Calculated properties

cubic diamond (C), pair made of a substitutional O atom and a substitutional O atom (OC–OC), charge -1, spin 1/2, about Cs symmetry, nucleus: C with 3 C at 1.46 to 1.47 Å, 4.36 Å from the atom with the most spin
functional: HSE06
smallest-magnitude principal value of the ¹³C hyperfine tensor: 13.0 MHz
principal ¹³C hyperfine coupling constant of intermediate magnitude: 13.0 MHz
principal ¹³C hyperfine coupling constant of largest magnitude: 31.7 MHz
core-polarization correction to the ¹³C Fermi-contact hyperfine coupling: -7.08 MHz